DFT results

formula & system & functional & three-dimensional diffusion barrier [eV] \\
\hline
Si & H migration by the interstitial mechanism, diamond-cubic, charge +1 & r2SCAN meta-GGA & 0.48 \\